B3LYP predicts that Hf2 S4 Se6 Sn3 in P3m1 ((0001)-plane biaxial strain: -0.75%) has a calculated min. direct gap of 2.126 eV. r²SCAN+D3(BJ) predicts that Al2 N4 Sn1 Zn1 in P1 has a cell volume per atom of 11.8 A^3/atom. r²SCAN+rVV10 predicts that PbSiC2 in Pmm2 (at 1 GPa) has a cell volume per atom of 15.4 A^3/atom. In experiments on Mn1 S2 (Pa-3), the ordered moment is 5 μB (for Mn, 4.2 K). rev-vdW-DF2 predicts that Mn1 S2 in P6₃mc (parallel magnetic moments) has a largest local spin magnetic moment μ_spin of 2.725 μB, a D(E) averaged from about 0.4 eV below to about 0.4 eV above EF of 0.469 states/eV per atom and a DOS spin polarization near EF of -23.72 %.